Computed values

Crystal  Symmetry  Case  Theory  Remark  Result
Y2PtAs2  -  film with its surfaces parallel to the (11-20) planes, ≈8-Å-thick layer with the outermost Pt substituted by Pd, indices in the ordered crystal's lattice basis  DFT-PBEsol  -  mean distance to the nearest neighbour 2.664 Å; height between the outermost atoms 6.763 Å; distance from a replaced site to the nearest atom of the rest of the film 2.522 Å
V5Ru6Zn(010) slab  Cmmm, no. 65  film thickness 6.3 Å  DFT-PBEsol  -  work function 5.0 eV
SrMg2Ti2O7  Imm2  neutral Sr interstitial, 24-atom cell  DD-r²SCANH  doubtful: the moment doesn't fit the electron count, so bands are partly filled on this k-mesh  theoretical widest gap near the Fermi level 3.356 eV; theoretical gap between filled and empty levels 0.000 eV; net spin moment of the cell 1 μB; largest spin moment on one atom 0.404 μB
Ni3Au3InSn5  P3m1  neutral Ni vacancy (site 1 of 3), 36-atom cell, from the pure elements  MACE-MPA-0 (machine-learned potential)  -  formation energy 0.7 eV
Cu2TeBr6  R-3  -  PET-MAD-S 1.6+D3(BJ) (machine-learned potential)  -  formation energy -0.5 eV per atom
BaNpP2O8  C2/c, no. 15  V_{Np}^× center, 48 atoms per supercell, pure elements as reference  MACE-MPA-0 (machine-learned potential)  -  formation energy 9.6 eV
Ba4ZnIn2  I4/mmm  Al substituting for In, 1 in 8  DFT-HSE06  -  density of states within about 0.4 eV of the Fermi level 0.798 states/eV per atom
Ca2BiF(100) slab  P21/c, no. 14  film thickness 8.8 Å  DFT-HSE06  -  electron affinity 2.1 eV